Computed values

- trigonal ordered GaTe<sub>0.5</sub>Se<sub>0.5</sub> (P-3m1, no. 164), P-3m1 chemical order, 10% hetero-pairs: vdW-DF-C09 (remark: doubtful: it includes the strain energy of another functional's geometry) E − E(P-6m2 order, 30% unlike pairs) -0.019 meV atom⁻¹
- MoSSe (P-3m1), P-3m1 order with 10% unlike pairs: LAK (remark: doubtful: it includes the strain energy of another functional's geometry) E − E(P-6m2 order, 30% unlike pairs) -2.413 meV atom⁻¹